We ran PBEsol on HSE06 geometries on B on C's site next to P on Si's site in 4H-SiC (P63mc) (4H polytype, charge +1, spin 1/2, on the quasi-cubic site of C and the quasi-cubic site of Si, about C1 symmetry, nucleus: C with 4 Si at 1.89 to 1.91 Å, 3.07 Å from the atom with the most spin, mean of 2 alike) and found that its isotropic HFCC for ¹³C is 8.61 MHz, its axial component b of the carbon-13 hyperfine tensor (A∥ = a + 2b) is 8.89 MHz and its integrated spin magnetization in the atom's Voronoi volume is 0.083 electrons.

We ran r²SCAN on HSE06 geometries on Be on C's site next to Mg on C's site in C (Fd-3m) (charge 0, spin 1, about C3v symmetry, nucleus: C with 4 C at 1.54 to 1.55 Å, 2.52 Å from the atom with the most spin, mean of 3 alike) (remark: in a test radical the isotropic part was over 25% off the all-electron value) and found that its isotropic HFCC for ¹³C is 3.35 MHz and its axial component b of the carbon-13 hyperfine tensor (A∥ = a + 2b) is -0.62 MHz.